Q: What does HSE06 hybrid DFT give for neutral Ar in an interstitial position in HfScSb [P4/nmm] (24-atom host supercell, chemical potentials taken from the elemental phases) (remark: doubtful: it includes the strain energy of another functional's geometry)?
A: The energy of formation is 5.46 eV.